Calculations on substitutional Ru on the Al sublattice at the Σ9 (221)/[1-10] STGB in CsCl-type NiAl (solute concentration at the boundary of 1 atom/0.74 nm²) with r²SCAN (remark: not checked against measurements) yield an impurity segregation energy at the most favourable site with respect to a substitutional lattice site in bulk NiAl (negative = exothermic) of -0.97 eV.